First-principles data

RPBE ΔSCF on r2SCAN+rVV10 geometries predicts that an N atom (bonded to N, and to Rh of the surface) of intact adsorbed N2 on bare Rh(111) (coverage 1.01 per nm²) has a core-level N 1s binding energy (from the Fermi level, calibrated to one measured line) of 400.32 eV.
r2SCAN+rVV10 gives initially bare wurtzite ZnO(10-10) with 8.9 O/nm² each replaced by 2 F (cell area 1.34 nm²) a highest occupied level of the slab (relative to vacuum) of -7.70 eV and a lowest unoccupied level of the slab (relative to vacuum) of -6.31 eV.
DD-r2SCAN gives Hf on Si's site in β-Si3N4 (space group P63/m) (net spin 0 μB at charge 0 and 1 μB at charge -1) a transition level above valence band (0/-1) of 5.29 eV and a transition level below conduction band (0/-1) of 1.66 eV.
r2SCAN gives a Ga atom (bonded to 4 O; 3.97 Å from the defect) at interstitial H (charge +1; as a hydroxyl; nearest metals Ga at 2.4 Å, Zn at 2.5 Å, Ga at 3.2 Å, In at 3.3 Å and In at 3.6 Å) in amorphous multicomponent oxide with In, Ga and Zn cations in a mole ratio of 1:1:2 (remark: such values missed their lab check; a learned potential made the glass) a quadrupole coupling C_Q of ⁷¹Ga of 6.4 MHz and a field-gradient asymmetry η of 0.79.
LDA on r2SCAN+rVV10 geometries gives a shorted capacitor of polar (Pca21) Hf0.5Zr0.5O2 (001) between W(110) electrodes (8 cation planes thick, ordered alloy, bcc W strained to fit the film, abrupt single-domain model, polarization counted from cubic fluorite, with La in place of all the outermost cations and 1/2 O removed for each outermost cation at its top interface, polarized toward the top interface) (remark: not checked against measurements) a shift of the top interface's electron barrier from the stoichiometric interface's of -0.31 eV.
RPBE on r2SCAN geometries gives Ru on W's site in amorphous W2C (mean over sites) (remark: not checked against measurements; a learned potential made the glass; sites were chosen for an easy hop of the host's atom) a binding energy to a neighbouring W vacancy (positive if they attract) of -0.18 eV, a barrier to hop into a neighbouring W vacancy of 0.57 eV and an activation energy of the vacancy hop relative to W's own (barrier difference less binding) of -0.06 eV.
PBE0-D3(BJ)//ωB97X-D3(BJ) predicts that cleavage of the TaF(NH<sub>2</sub>)–F bond in gas-phase TaF<sub>2</sub>(NH<sub>2</sub>) (remark: not checked against measurements; a ground state's spin is unsure) has a bond dissociation energy at 0 K of 6.42 eV.
HSE06 on r2SCAN geometries gives an O atom (bonded to 2 In and 1 Ga at 1.90 to 2.22 Å) in amorphous multicomponent oxide with In, Ga and Zn cations in a mole ratio of 1:3:2 (pristine structure from quench run 2) (remark: such values missed their lab check; a learned potential made the glass) a quadrupole coupling C_Q of ¹⁷O of 5.41 MHz.
PBEsol on rescaled r2SCAN geometries predicts that hydrogen trapped by the nitrogen vacancy in cubic zirconium nitride (ZrN) (space group No. 225) (H coordinated by 6 Zr) (remark: not checked against measurements) has a binding energy of interstitial H to the vacancy (positive if they attract, without zero-point energy) of 1.99 eV and a binding energy of interstitial H to the vacancy (positive if they attract, with zero-point energy from r2SCAN) of 2.10 eV.
r2SCAN ΔSCF on r2SCAN+rVV10 geometries predicts that a C atom (bonded to 3 H and N; one of 2 alike) of intact adsorbed SiMe3(NMe2) on clean cubic TaN(100) in a distorted geometry (coverage = 0.65/nm2) (remark: its lab check passed, but had no case like this; the thin slab distorts; the surface is metastable, as it has a lower form; the slab is probably too thin, so it may be 0.4 eV off; at best metastable, as a reacted form is lower; the hole is probably overscreened in this small cell) has a core-level C 1s binding energy (from the Fermi level, calibrated to one measured line) of 287.00 eV.
harmonic transition-state theory on r2SCAN+rVV10//rev-vdW-DF2 predicts that the reaction MoO2Cl2* → MoOCl2* + O* on Mo(110) precovered with 5.3 Cl per nm² (1.12 nm² cell) (remark: the same calculation in rev-vdW-DF2 missed its lab check on clean surfaces' barriers; the layer rearranges into a higher form than its reference, and a lower one may exist; an adsorbed state may be short-lived; it may split as it lands; may be too fast, as any rise to the separated fragments isn't counted) has a log10 of the forward rate constant in s⁻¹ (200 °C) of 10.3, a log10 of the forward rate constant in s⁻¹ (300 °C) of 10.7 and a log10 of the forward rate constant in s⁻¹ (400 °C) of 11.0.
PBEsol predicts that layer-doped t-HfO<sub>2</sub> (P42/nmc, Al cation fraction 6.25%, adjacent cation planes parallel to the polar phase's ac plane filled in succession, charge compensated by vacancies on 1.56% of the O sublattice) (no external stress, supercell composition Hf<sub>30</sub>Al<sub>2</sub>O<sub>63</sub>) (remark: the same calculation in r2SCAN+rVV10 missed its lab check; the tetragonal cell is distorted, and is tetragonal only on average; the cell is held, and may deform if free; linear only in small fields) has a mean static permittivity (at fixed strain) of 41.5, a lowest principal static permittivity (at fixed strain) of 21.1, a middle principal static permittivity (at fixed strain) of 43.2 and a highest principal static permittivity (at fixed strain) of 60.3.